Formula & Case & Method & Remark & Result \\
\hline
third transition state in the aqueous cleavage of the Si-O bond of Si(OH)3-OSiH3 (a cluster model of SiO2) by H3PO4 with H3O⁺ & 3 further explicit waters, etchant at 1 mol/L, its parts already together, associative path; at this point: Si-O breaks and H transfer & B3LYP-D4/C-PCM & - & Si-O distance (bond to the leaving group) 2.110 Å; magnitude of the imaginary frequency 241 cm-1 \\
second transition state in the aqueous cleavage of the Si-O bond of Si(CH3)2F-OSiH3 (a cluster model of a low-k organosilicate) by H3PO4 & 3 further explicit waters, etchant at 1 mol/L, associative path; at this point: Si-O breaks and 3 H transfers & B3LYP-D4/C-PCM & - & Si-O distance (bond to the leaving group) 1.986 Å; magnitude of the imaginary frequency 723 cm-1 \\
fourth transition state in the aqueous cleavage of the Si-O bond of Si(OH)F2-OSiH3 (a cluster model of SiO2) by F⁻ with NH4⁺ & 3 further explicit waters, etchant at 1 mol/L, its parts already together, associative path; at this point: Si-O breaks & B3LYP-D4/C-PCM & the vibrations don't confirm a saddle & Si-O distance (bond to the leaving group) 2.148 Å \\
fifth transition state in the aqueous cleavage of the Si-O bond of SiF3-OGe(OH)3 (a cluster model of SiGe's oxide) by H3PO4 & 3 further explicit waters, etchant at 1 mol/L, associative path; at this point: Si-O breaks & B3LYP-D4/C-PCM & - & Si-O distance (bond to the leaving group) 3.095 Å; magnitude of the imaginary frequency 33 cm-1 \\